| crystal | space group | case | functional | remark | result |
|---|---|---|---|---|---|
| ReIr5 | Cmmm | -1.5% isotropic strain within the (001) plane | PET-OMAD-S (machine-learned potential) | without LO-TO splitting | highest-frequency Γ mode without LO–TO splitting 221 cm-1 |
| SiSeO | I2_12_12_1 | - | PBEsol | - | formation energy -1.50 eV atom⁻¹ |
| Mg2H2O3 | P-3m1 | - | r2SCAN+D3(BJ)-ATM | - | atomic volume 8.4 Å³ per atom |
| PbSi4C4Sn | P3m1 | at the lattice parameters of GeSi4C4Sn | optB88-vdW | - | near-Fermi-level density of states (DOS, window half-width ≈ 0.2 eV) 0.351 states/eV per atom |
| MoCu2Al | P4/mmm | - | r2SCAN | - | theoretical density 7.821 g/cc; average nearest-neighbor distance ⟨d_NN⟩ 2.625 Å; unit-cell edge length a 3.712 Å; lattice parameter c 3.853 Å; mean bond length between the Mo site and its 12 nearest neighbours 2.658 Å |
| NbTiZnIn | P4mm | - | HISS | - | calculated bandgap 0.00 eV |
| Ca4Au4Bi3As | Imm2 | - | r2SCAN+SOC | doubtful: it includes the strain energy of another functional's geometry | formation energy -0.76 eV atom⁻¹ |
| Hf2ZrTiN4 | Pmmm | - | r2SCAN | - | near-Fermi-level density of states (DOS, window half-width ≈ 0.2 eV) 0.355 states/eV per atom |